- Pb₇Ir₃ (space group Im3̄m): HSE06 calculated band gap 0.0 eV
- VCu₃SSe₃ (space group R3m): TASK calculated band gap 1.1 eV
- MgSiAsP (space group C2), I212121-ordered: ωB97X calculated band gap 6.3 eV
- K₂CaSe₂ (space group P3̄m1): HSE06 calculated band gap 3.0 eV
- hexagonal Pd₂Ge (space group P6̄2m): HSE06 calculated band gap 0.0 eV
- Sc2OIBr (space group C2/m), on the lattice of Y2OIBr: HSE06+D3(BJ) calculated band gap 0.4 eV
- HgCu₂SiS₄ (space group I4̄2m), at 4 gigapascals: WC calculated band gap 0.5 eV
- InTi₂Te₄ (space group P2/m): HISS calculated band gap 0.0 eV